{"formula": "Fr₃Al₂As₃", "sg": "P2₁/m", "xc": "r2SCAN+rVV10", "E_f [eV atom⁻¹]": -0.70}
{"formula": "Sr₂Pd₄BiAs₃", "sg": "P4̄m2", "xc": "r²SCAN", "E_f [eV atom⁻¹]": -0.75}
{"formula": "C₁₂H₁₈CuN₄O₄", "sg": "P2₁", "xc": "r2SCAN+rVV10", "E_f [eV atom⁻¹]": -0.30}
{"formula": "NaTlMgF₆", "sg": "P4₂nm", "xc": "r²SCAN", "E_f [eV atom⁻¹]": -2.84}
{"formula": "SrZn₂AlSn", "sg": "I4mm", "xc": "r²SCAN", "E_f [eV atom⁻¹]": -0.35}
{"formula": "Cu₃RhO₆", "sg": "R3", "xc": "r²SCAN", "E_f [eV atom⁻¹]": -0.70}
{"formula": "MgCu₃Zn₃", "sg": "P6₃/m", "xc": "r²SCAN", "E_f [eV atom⁻¹]": -0.09}
{"formula": "La8Ir3Pt2", "sg": "P-1", "xc": "r²SCAN", "E_f [eV atom⁻¹]": -0.82}
{"formula": "K₂Mn(SO₄)F₃", "sg": "Pbcn", "xc": "r2SCAN+U", "E_f [eV atom⁻¹]": -2.42}
{"formula": "Ta5Mn4Fe", "sg": "P4/mmm", "xc": "r²SCAN", "E_f [eV atom⁻¹]": -0.11}
{"formula": "Ag₅BiSe₄", "sg": "Immm", "xc": "r²SCAN", "E_f [eV atom⁻¹]": -0.14}
{"formula": "CsFe₂Br₈", "sg": "C2/m", "xc": "r2SCAN+U+rVV10", "E_f [eV atom⁻¹]": -0.79}
{"formula": "La₃Ni₂Ge₃", "sg": "Cmcm", "xc": "r²SCAN", "E_f [eV atom⁻¹]": -0.80}
{"formula": "Ti₄Mn₂Ga₅", "sg": "P2/m", "xc": "r²SCAN", "E_f [eV atom⁻¹]": -0.33}
{"formula": "CoNi₃Cu", "sg": "R3m", "xc": "r²SCAN", "E_f [eV atom⁻¹]": 0.02}
{"formula": "PdCuAuIn", "sg": "F4̄3m", "xc": "r²SCAN", "E_f [eV atom⁻¹]": -0.26}
{"formula": "Na2GeAs2", "sg": "Ibam", "xc": "r2SCAN+rVV10", "E_f [eV atom⁻¹]": -0.39}
{"formula": "PdTi2S4", "sg": "Fd-3m", "xc": "r²SCAN", "E_f [eV atom⁻¹]": -1.29}
{"formula": "Ir2ZnIn4", "sg": "R-3m", "xc": "r²SCAN", "E_f [eV atom⁻¹]": -0.22}
{"formula": "VNi₄Ge", "sg": "C2/m", "xc": "r²SCAN", "E_f [eV atom⁻¹]": -0.23}
{"formula": "Ca₅Sb₃O", "sg": "I4/mcm", "xc": "r2SCAN+rVV10", "E_f [eV atom⁻¹]": -1.67}
{"formula": "BaGa2As2", "sg": "P2/m", "xc": "r2SCAN+rVV10", "E_f [eV atom⁻¹]": -0.79}
{"formula": "CsP₄H₇", "sg": "P1", "xc": "r²SCAN", "E_f [eV atom⁻¹]": -0.13}
{"formula": "BaCo₂Ga₂", "sg": "Fddd", "xc": "r²SCAN", "E_f [eV atom⁻¹]": -0.10}